Simulation summary

a-InGaZnO$_{4}$, O atom (neighbours Zn at 1.91 Å (which has 4 O), In at 2.05 Å (5 O), In at 2.07 Å (6 O), Zn at 2.44 Å (4 O); 2.58 Å from the defect) at an O vacancy holding two H (charge 0; as two H on metals; the missing O was bonded to 2 In, 1 Ga and 1 Zn; nearest metals Ga at 2.1 Å, In at 2.2 Å, Zn at 2.3 Å, In at 2.5 Å and Zn at 3.2 Å) / LAK on r2SCAN geometries (remark: such values missed their lab check; a learned potential made the glass) / electric quadrupole coupling constant C_Q of the O-17 nucleus: 4.33 MHz / η (EFG): 0.63